1. Hg<sub>2</sub>ZnO<sub>3</sub> (0 0 1) (space group Cmc2<sub>1</sub>, orthorhombic), top layer half a plane of O, then 2 O: r²SCAN work function 5.60 eV
2. TiTa<sub>2</sub>O<sub>6</sub> (space group C2/m, monoclinic): r²SCAN formation energy -3.03 eV per atom